Computed values

Compound, System, Functional, Remark, Core-level Hf 4f7/2 binding-energy shift (relative to the substrate's own line) [eV]
amorphous HfO2 with 6.7 OH groups/nm², "surface Hf atom (bonded to 6 O, and to N of the adsorbate; 3.0 Å below the adsorbate-free surface's top heavy atom) beside reacted Sn(NMe2)4 (turned into C8H25N4Sn (with H from the slab, on Hf and O)), at a coverage of 0.84/nm²", HSE06 ΔSCF on r2SCAN+rVV10 geometries, "its lab check passed, but had no case like this; one small patch, and a learned potential made the glass; other products may be lower; less sure for a transition metal in a compound", 0.45